DFT results

formula; symmetry; system; theory; result; measured
lautite (CuAsS); Pnma; neutral Cu-on-As antisite, 24-atom cell; r2SCAN meta-GGA; "average outward displacement of the defect's nearest neighbors 0.029 Å; largest displacement magnitude among host-lattice atoms 0.204 Å"; -
(110)-oriented tetragonal HfZr2CN2 surface; I4mm, No. 107; slab thickness = 6.9 Å; DFT (PBE); surface energy 1.46 J/m²; -
(311)-oriented fcc indium surface; -; slab thickness = 10.1 Å; DFT-LDA; WF 4.13 eV; In (I4/mmm): work function = 4.09 eV (polycrystal, photoelectric effect)
cubic Nb6BiSb; Pm-3, No. 200; neutral Nb vacancy defect (VNb), pure-element reservoirs, 32-atom supercell; r2SCAN meta-GGA; defect formation enthalpy ΔH_f 2.37 eV; -